{"compound": "gaseous Ru(O)H2⁺", "system": "quartet, rearranged, cation of: dihydridooxoruthenium", "method": "ωB97X-D3(BJ)", "lowest Hirshfeld spin population (N_α − N_β) on one H atom": -0.01, "most positive spin population of an individual hydrogen atom from Hirshfeld analysis": 0.03}